[r2SCAN meta-GGA] CsScMo2O8 (P-3m1): shear modulus = 19.2 GPa, Young's modulus = 47.3 GPa, Poisson ratio = 0.23, density = 3.47 g/cm³, hydrostatic bulk modulus = 23.2 GPa, universal anisotropy index = 1.3
[r2SCAN meta-GGA] B2Ba2O6Sr (C2/m): shear modulus = 34.0 GPa, Young's modulus = 89.5 GPa, Poisson ratio = 0.32, density = 4.93 g/cm³, hydrostatic bulk modulus = 76.4 GPa, universal anisotropy index = 1.4
[r2SCAN meta-GGA] GeNiRh4Zn2 (P4/mmm): shear modulus = 91.0 GPa, Young's modulus = 239 GPa, Poisson ratio = 0.31, density = 10.6 g/cm³, hydrostatic bulk modulus = 214 GPa, universal anisotropy index = 0.30
[r2SCAN+rVV10] AlNa3Se3 (P21/c): shear modulus = 11.0 GPa, Young's modulus = 28.8 GPa, Poisson ratio = 0.31, density = 3.19 g/cm³, hydrostatic bulk modulus = 25.7 GPa, universal anisotropy index = 0.66
[r2SCAN+rVV10] CsNdS2 (P63/mmc): shear modulus = 25.2 GPa, Young's modulus = 63.4 GPa, Poisson ratio = 0.26, density = 4.60 g/cm³, hydrostatic bulk modulus = 43.9 GPa, universal anisotropy index = 0.01
[r2SCAN meta-GGA] Ge3Ni4SbY2 (P-4m2): shear modulus = 45.2 GPa, Young's modulus = 121 GPa, Poisson ratio = 0.34, density = 7.51 g/cm³, hydrostatic bulk modulus = 125 GPa, universal anisotropy index = 0.10
[r2SCAN meta-GGA] Au3BiGa2 (Pmmn): shear modulus = 25.2 GPa, Young's modulus = 68.7 GPa, Poisson ratio = 0.36, density = 12.5 g/cm³, hydrostatic bulk modulus = 78.5 GPa, universal anisotropy index = 1.3
[r2SCAN+rVV10] PdPtTe3 (R-3m): shear modulus = 34.2 GPa, Young's modulus = 87.3 GPa, Poisson ratio = 0.27, density = 9.55 g/cm³, hydrostatic bulk modulus = 57.1 GPa, universal anisotropy index = 2.0
[r2SCAN meta-GGA] Ba3Ir4Sn4 (I-43m): shear modulus = 42.1 GPa, Young's modulus = 110 GPa, Poisson ratio = 0.30, density = 9.80 g/cm³, hydrostatic bulk modulus = 92.9 GPa, universal anisotropy index = 0.00
[r2SCAN meta-GGA] C2CrLaMn (I-4m2): shear modulus = 72.4 GPa, Young's modulus = 184 GPa, Poisson ratio = 0.27, density = 6.82 g/cm³, hydrostatic bulk modulus = 131 GPa, universal anisotropy index = 0.39
[r2SCAN meta-GGA] AgAl5 (P-3m1): shear modulus = 29.7 GPa, Young's modulus = 80.8 GPa, Poisson ratio = 0.36, density = 4.16 g/cm³, hydrostatic bulk modulus = 96.1 GPa, universal anisotropy index = 0.51
[r2SCAN meta-GGA] Ag2PdPt3 (P-3m1): shear modulus = 62.6 GPa, Young's modulus = 170 GPa, Poisson ratio = 0.35, density = 16 g/cm³, hydrostatic bulk modulus = 194 GPa, universal anisotropy index = 1.6
[r2SCAN meta-GGA] AuCa5Ga4 (P4/mmm): shear modulus = 28.5 GPa, Young's modulus = 70.4 GPa, Poisson ratio = 0.24, density = 4.66 g/cm³, hydrostatic bulk modulus = 44.7 GPa, universal anisotropy index = 0.94
[r2SCAN meta-GGA] InIr2U2 (P4/mbm): shear modulus = 42.4 GPa, Young's modulus = 115 GPa, Poisson ratio = 0.36, density = 15.3 g/cm³, hydrostatic bulk modulus = 136 GPa, universal anisotropy index = 0.20
[r2SCAN meta-GGA] Ge4Ir3Sr2Zn (P-4m2): shear modulus = 29.2 GPa, Young's modulus = 80.8 GPa, Poisson ratio = 0.38, density = 9.61 g/cm³, hydrostatic bulk modulus = 116 GPa, universal anisotropy index = 0.61
[r2SCAN+U] heterogenite-3R (cobalt oxyhydroxide): shear modulus = 79.9 GPa, Young's modulus = 215 GPa, Poisson ratio = 0.35, density = 5.03 g/cm³, hydrostatic bulk modulus = 231 GPa, universal anisotropy index = 4.4; vs experiment: density = 4.931 g/cm³ (heterogenite, calculated from X-ray cell)
[r2SCAN meta-GGA] Al5Rh2Sr (Immm): shear modulus = 40.1 GPa, Young's modulus = 102 GPa, Poisson ratio = 0.27, density = 4.77 g/cm³, hydrostatic bulk modulus = 73.5 GPa, universal anisotropy index = 0.40
[r2SCAN meta-GGA] InLa2Ni9 (Cmmm): shear modulus = 56.0 GPa, Young's modulus = 148 GPa, Poisson ratio = 0.32, density = 8.55 g/cm³, hydrostatic bulk modulus = 135 GPa, universal anisotropy index = 0.37
[r2SCAN meta-GGA] Sr2GaGe (Amm2): shear modulus = 29.9 GPa, Young's modulus = 71.2 GPa, Poisson ratio = 0.19, density = 4.42 g/cm³, hydrostatic bulk modulus = 38.1 GPa, universal anisotropy index = 0.15
[r2SCAN meta-GGA] TaVW4 (P4/mmm): shear modulus = 119 GPa, Young's modulus = 313 GPa, Poisson ratio = 0.31, density = 17 g/cm³, hydrostatic bulk modulus = 279 GPa, universal anisotropy index = 0.14
[r2SCAN+rVV10] Nd2Se5U (Pnma): shear modulus = 35.7 GPa, Young's modulus = 91.4 GPa, Poisson ratio = 0.28, density = 7.48 g/cm³, hydrostatic bulk modulus = 68.2 GPa, universal anisotropy index = 0.12
[r2SCAN+rVV10] Cs2CaCe2Se6 (C2/m): shear modulus = 14.6 GPa, Young's modulus = 37.4 GPa, Poisson ratio = 0.28, density = 4.48 g/cm³, hydrostatic bulk modulus = 28.1 GPa, universal anisotropy index = 0.87
[r2SCAN meta-GGA] PdTa (P4/nmm): shear modulus = 78.3 GPa, Young's modulus = 210 GPa, Poisson ratio = 0.34, density = 14.6 g/cm³, hydrostatic bulk modulus = 221 GPa, universal anisotropy index = 1.8
[r2SCAN meta-GGA] AlPt2YZn (I-4m2): shear modulus = 30.7 GPa, Young's modulus = 85.6 GPa, Poisson ratio = 0.39, density = 10.4 g/cm³, hydrostatic bulk modulus = 130 GPa, universal anisotropy index = 0.77